DFT results

We ran r²SCAN on the (21-30) surface of Zr-Co-Bi compound Zr6CoBi2 (space group P-62m) (spin polarization neglected) and found that its surface energy is 1.41 J/m2.